| Formula | Space group | Theory | Remark | Energy of mixing from In3GaTe2SeS and Al3GaTe2SeS in the Cm structure [meV/atom] |
|---|---|---|---|---|
| AlIn2GaTe2SeS | Cm | LAK | doubtful: it includes the strain energy of another functional's geometry | 9.690 |